Calculated properties

AlRu2P (100) surface (space group Cmcm), 7.7 Å thick
functional: DFT (PBEsol)
γ_surf: 2.29 J m-2

Ga5PtRh4 (110) surface (space group P4/mmm), 8.3 Å thick
functional: HSE06 hybrid DFT
remark: doubtful: it includes the strain energy of another functional's geometry
γ_surf: 1.43 J m-2

IrTa8 (110) surface (space group I4/mmm), 20.5 Å thick
functional: HSE06 hybrid DFT
remark: doubtful: it includes the strain energy of another functional's geometry
γ_surf: 2.91 J m-2

CuAg (11-20) surface (space group R-3m), 8.3 Å thick
functional: rMS-RPBEl
remark: doubtful: it includes the strain energy of another functional's geometry
γ_surf: 1.08 J m-2

ZrPdAs2 (100) surface (space group P4/nmm), 3.9 Å thick
functional: r2SCAN meta-GGA
γ_surf: 1.06 J m-2

CoMn3 (0001) surface (space group P63/mmc), 5.8 Å thick
functional: PET-OMat-S (machine-learned potential)
γ_surf: 2.66 J m-2

Al5Ag4 (010) surface (space group P-1), 8.5 Å thick
functional: EAM (force field)
γ_surf: 1.15 J m-2

NiGeP3 (space group Cc), (010) surface, 10.6 Å film
functional: r2SCAN meta-GGA
γ_surf: 0.79 J m-2

GaAgTe2 (100) surface (space group P21/c), 7.6 Å thick
functional: r²SCAN+rVV10
γ_surf: 0.23 J m-2

Ti4C3O (11-20) surface (space group R-3m), 7.6 Å thick
functional: MACE-MPA-0 (machine-learned potential)
γ_surf: 3.17 J m-2

MoV5 (100) surface (space group C2/m), 11.0 Å thick
functional: r²SCAN+rVV10
γ_surf: 3.31 J m-2

Bi2Ni (110) surface (space group Pa-3), 9.2 Å thick
functional: r²SCAN+rVV10
remark: doubtful: it includes the strain energy of another functional's geometry
γ_surf: 0.74 J m-2

Sn4Cu2Ni (001) surface (space group C2/m), 5.1 Å thick
functional: HSE12
remark: doubtful: it includes the strain energy of another functional's geometry
γ_surf: 0.66 J m-2

NbHf4C2N3 (010) surface (space group Cm), 6.8 Å thick
functional: PET-MAD-S 1.6 (machine-learned potential)
γ_surf: 1.64 J m-2

FePt3Cu2 (space group Cmmm), (010) surface, 11.7 Å film
functional: EAM (force field)
γ_surf: 2.62 J m-2

CoIrRu2 (11-20) surface (space group P-6m2), 5.3 Å thick
functional: HSEsol
remark: doubtful: it includes the strain energy of another functional's geometry
γ_surf: 3.00 J m-2

CaAuAl (space group P4/nmm), (100) surface, 19.3 Å film
functional: MS-B86bl
remark: doubtful: it includes the strain energy of another functional's geometry
γ_surf: 0.92 J m-2

Ti2GeO6 (space group P42/mnm), (001) surface, 8.8 Å film
functional: r2SCAN meta-GGA
γ_surf: 1.92 J m-2

LuFrSe2 (11-20) surface (space group R-3m), 6.2 Å thick
functional: r²SCAN+rVV10
γ_surf: 0.67 J m-2

Ag4Au5Ge (101) surface (space group P4/mmm), 8.6 Å thick
functional: MS-B86bl
remark: doubtful: it includes the strain energy of another functional's geometry
γ_surf: 0.88 J m-2

TiHf4N5 (100) surface (space group I4/m), 14.1 Å thick
functional: HSE06 hybrid DFT
remark: doubtful: it includes the strain energy of another functional's geometry
γ_surf: 2.06 J m-2

Cr2MoW3 (101) surface (space group P4/mmm), 8.7 Å thick
functional: r2SCAN meta-GGA
remark: doubtful: a missing or small moment may come from starting with too little spin, or none
γ_surf: 3.75 J m-2

fcc Ni (111) surface, 12.0 Å thick
functional: r2SCAN meta-GGA
remark: doubtful: it includes the strain energy of another functional's geometry
γ_surf: 2.12 J m-2
observed: Ni (Fm-3m): mean surface energy 1.82 J/m²

Zn2BaSb2 (11-20) surface (space group P-3m1), 9.1 Å thick
functional: optB88-vdW
remark: doubtful: it includes the strain energy of another functional's geometry
γ_surf: 0.55 J m-2

Ru6Nb2TaTi3 (10-10) surface (space group P-3m1), 11.4 Å thick
functional: SevenNet-l3i5 (machine-learned potential)
γ_surf: 1.54 J m-2

W2P3 (100) surface (space group C2/m), 10.4 Å thick
functional: HSE06 hybrid DFT
remark: doubtful: it includes the strain energy of another functional's geometry
γ_surf: 1.19 J m-2

Cd4ZnS5 (space group Imm2), (100) surface, 4.0 Å film
functional: PET-OMAD-S (machine-learned potential)
γ_surf: 0.36 J m-2

KCN (001) surface (space group Pmmn), 5.3 Å thick
functional: HSE06 hybrid DFT
γ_surf: 0.27 J m-2

Al2AgTi (110) surface (space group P4mm), 10.5 Å thick
functional: DFT (PBEsol)
γ_surf: 1.38 J m-2

NiRu2Hf3 (110) surface (space group P4/mmm), 9.0 Å thick
functional: r2SCAN meta-GGA
γ_surf: 2.13 J m-2

LaRhNP (space group P4/nmm), (100) surface, 5.8 Å film
functional: HSE06 hybrid DFT
remark: doubtful: it includes the strain energy of another functional's geometry
γ_surf: 1.46 J m-2

Al2Sc (11-20) surface (space group P6/mmm), 13.4 Å thick
functional: DFT-LDA
remark: doubtful: it includes the strain energy of another functional's geometry
γ_surf: 1.53 J m-2